layered LiRhO₂; Boltzmann equation in r2SCAN; average κ_L at 300 K (BTE, r2SCAN): 6.35 W/m·K; r2SCAN κ_ph at 300 K for a crystallite size of 20 nm: 4.2 W/m·K
2H-NaTaS₂, temperature: 300; Boltzmann equation in r2SCAN; average κ_L at 300 K (BTE, r2SCAN): 19.27 W/m·K